DFT results

* RuMoVTa (P4mm, #99): DFT (r2SCAN) interband ε2 (0.5 eV) 61, interband ε2 (0.75 eV) 43, interband ε2 (1 eV) 40, interband ε2 (1.25 eV) 63, interband ε2 (1.5 eV) 60, interband ε2 (2 eV) 35